Simulation summary

PBEsol on HSE06 geometries gives the O$_{N}$-V$_{B}$ complex in boron nitride (space group F$\bar{4}$3m) (charge 0, spin 1, about C3v symmetry, nucleus: B with 4 N at 1.51 to 1.58 Å, 1.51 Å from the atom with the most spin, mean of 3 alike) an isotropic ¹¹B hyperfine coupling constant of -6.04 MHz, a ¹¹B anisotropic hyperfine constant b (A∥ = a + 2b) of 1.01 MHz, a ¹¹B quadrupolar coupling constant C$_{Q}$ of -0.50 MHz and a local spin population from Voronoi analysis of -0.002 electrons.